Computed values

Compound & System & Functional & Remark & Result \\
\hline
H2S on the fluorinated (111) surface of bixbyite In2O3 carrying 10.1 F atoms per nm² & undissociated, 0.56 molecules/nm² & r2SCAN+rVV10 & one of several forms of this termination; a bond of the surface opens & shortest bond length between an S atom of the adsorbate and an In atom of the surface 2.61 Å; shortest hydrogen bond donated by the adsorbate's S-H group, H···F distance 1.63 Å; largest S-H bond length change, adsorbed minus free molecule 0.056 Å \\
clean InAs(110) with adsorbed H2S & undissociated, 0.64 molecules/nm² & r2SCAN+rVV10 & - & shortest bond length between an S atom of the adsorbate and an In atom of the surface 2.77 Å; largest S-H bond length change, adsorbed minus free molecule 0.024 Å \\